PBE+D3(BJ) run on NbWReS₆ (Cm), 2D sheet, thickness 1 layer finished: calculated min. direct gap = 1.431 eV
r²SCAN+rVV10 run on tetragonal ZrO₂, (100)-oriented surface, 9.0 Å thick film finished: calculated min. direct gap = 3.552 eV; vs observed: ZrO2 (tetragonal, P42/nmc): smallest direct gap = 5.87 eV (film, nanostructure, 5 nm layers in Al2O3 nanolaminate, Al2O3 absorption subtracted, optical transmission and reflection)
PBE run on HfTiO₄ (C2/m), (001)-oriented surface, 7.2 Å thick film finished: calculated min. direct gap = 3.417 eV
HSEsol run on NaAgH₂F₄ (C2/m), (010)-oriented surface, 3.5 Å thick film finished: calculated min. direct gap = 5.040 eV